When a near-interface Ge dangling bond backed by three O, GeO2 on Ge(001) (3.7 Å into the amorphous GeO2 from interface 2, total charge 0, reaction: Ge-H + NH3 → Ge-NH2 + H2) is calculated with r2SCAN+rVV10 (remark: one path at one site in one model; the bonds that change differ from those named; the products have a lower arrangement; not checked against measurements), the reaction energy, ΔE is 0.28 eV.

We ran HSE06 hybrid DFT on a near-interfacial V_O center in the SiO2 (amorphous)/β-Ga2O3(-201) stack (0.4 Å into the amorphous SiO2 from interface 1, total charge +1, reaction: H in the O vacancy → the vacancy + H on a nearby anion) (remark: one path at one site in one model; an end point may not be fully relaxed; the path dips below its start; the products have a lower arrangement; not checked against measurements) and found that its reaction energy, ΔE is 2.47 eV.

We ran HISS on a near-interface Ge dangling bond with three Ge back-bonds at HfO2/Ge(001) (0.6 Å into the Ge from interface 1, the upper (001) face of Ge against HfO2, total charge 0, reaction: Ge-H → bare Ge + H in a nearby bond) (remark: one path at one site in one model; the bonds that change differ from those named; not checked against measurements) and found that its reaction energy, ΔE is 1.41 eV.

We ran r2SCAN meta-GGA on the AsGaIn≡As• defect near the interface of Al2O3 on As-ended In0.5Ga0.5As(001) (1.3 Å into the In0.5Ga0.5As from interface 1, the upper As-terminated (001) face of In0.5Ga0.5As against Al2O3, total charge 0, reaction: among the atoms of As-H + HCl, a step that breaks As-H and As-H and forms H-H) (remark: one path at one site in one model; not checked against measurements) and found that its reaction energy, ΔE is 0.78 eV.